Simulation summary

- C vacancy with 4 N in place of 4 Si beside it near the interface of SiO2 on the polar faces of 4H-SiC, depth 3.8 Å in the 4H-SiC, SiO2 on Si-face (0001), interface 1: HISS (remark: one site in one model; shallow levels aren't counted; includes a wider rearrangement of the stack) stable charge state at the VBM of 4H-SiC 4 e, stable charge state for E_F at the 4H-SiC conduction band minimum -1 e